We ran RPBE on InAlAsBi in Pmm2 (shear strain of +1.2% between the [010] and [001] directions) and found that its energy relative to the unstrained cell is 0.408 meV/atom and its shear stress is 0.334 GPa. When a nanosheet of CrOCl is calculated with r2SCAN, the ionization energy is 6.47 eV. We ran LDA on GeSiCSn in Pmn21 (uniaxial strain ε = +1.5% along [100]) and found that its calculated band gap is 0.00 eV. We ran PBEsol on Li2CeYSe4 in C2/m and found that its density of states within about 0.2 eV of the Fermi level is 0.849 states/eV per atom and its largest spin moment on one atom is 0.877 μB. We ran PBEsol on AgCuGa in R3m and found that its mean Fermi velocity is 10.21 10⁵ m/s. When L11 NiCu in R-3m is calculated with PBEsol, the volume is 10.7 Å³/atom. When KScPb2S6 in Amm2 is calculated with PBEsol (remark: doubtful), the hole mass (harmonic mean over directions) is 0.348 m_e. We ran r2SCAN on eta2-AlCu (uniaxial strain ε = +4.5% along [001]) and found that its density of states within about 0.2 eV of the Fermi level is 0.203 states/eV per atom, its energy relative to the unstrained cell is 13.72 meV/atom and its uniaxial stress, positive in tension is 7.079 GPa.